Simulation summary

1. ScY$_2$AlO$_6$ (space group P$\bar{6}$m2): r2SCAN density 4.536 g/cm³, mean distance to the nearest neighbour 2.012 Å, lattice constant a 3.525 Å, lattice constant c 11.77 Å, mean distance from the Y site to its 6 nearest neighbours 2.275 Å
2. ordered Hf$_{0.5}$Ti$_{0.5}$S$_2$ (space group P$\bar{3}$m1): PBE+D3(BJ) density 4.921 g/cm³, mean distance to the nearest neighbour 2.479 Å, lattice constant a 3.498 Å, lattice constant c 11.29 Å, mean distance from the Hf site to its 6 nearest neighbours 2.518 Å